Calculated properties

DFT (r2SCAN) gives the neutral O vacancy in GdY7O12 in I212121 (Wyckoff position 8d at (0.13, 0.1, 0.14), in the O-rich limit) a ΔE_f of 6.97 eV.
DFT (r2SCAN) gives a (100) slab of cubic TiS2 (outermost layer TiS2, subsurface TiS2) a shift of the outer Ti atoms toward the vacuum, relative to the slab midplane of -0.26 Å.
DFT (r2SCAN) predicts that the (110) surface of NaBeB3O6 in Pna21 (ending in O over Na) has a γ_surf of 1.11 J m-2.
hybrid DFT (HSE06) predicts that a (100) slab of ordered SrSe0.5S0.5 in P4/mmm (outermost layer half a plane of SrSe, subsurface SrS, from the bulk band edges) has a conduction band minimum below the vacuum level of 2.13 eV.
r2SCAN+U gives a (010) slab of MnFeO(BO3) in Pnma (outermost layer MnFeO(BO3), subsurface MnFeO(BO3), from the bulk band edges) a VBM depth below vacuum of 4.43 eV.
hybrid DFT (HSE06) gives the (11-1) surface of BaSb2F8 in C2/m (ending in F over 2 F, from the bulk band edges) a VBM depth below vacuum of 7.70 eV.
DFT (r2SCAN) gives S on O's site next to Ta on Hf's site in monoclinic HfO2 in P21/c (remark: S_O–Ta_Hf(+5) may not be converged; the host may rearrange around S_O–Ta_Hf(+5); a level of S_O–Ta_Hf may be missing) an ε(5+/3+) − E_v of 0.51 eV.
DFT (r2SCAN) predicts that the neutral Ga vacancy in KGaH2 in Cmcm (Ga-rich growth conditions) has a ΔE_f of 2.13 eV.
r2SCAN+rVV10 predicts that a configurationally random alloy of Hf0.63Sn0.37Se2 in P-3m1 has a volume of 25.9 Å^3/atom.
r2SCAN+rVV10 gives the (0001) surface of Ti3VTe8 in R-3m (ending in 4 Te over Ti3V) a local magnetic moment of the topmost V atoms of 1.78 μ_B.
hybrid DFT (HSE06) predicts that a (20-1) slab of Sr9Cu2Zn4O14 in C2/m (outermost layer O, subsurface O and Sr, from the bulk band edges) has a VBM depth below vacuum of 5.60 eV.
r2SCAN with HSE06 band edges predicts that Ge on Mg's site in MgGeAs2 in I-42d has a number of unpaired spins in charge state +2 of 0.00, a number of unpaired spins in charge state +1 of 1 and a number of unpaired spins in charge state 0 of 0.00.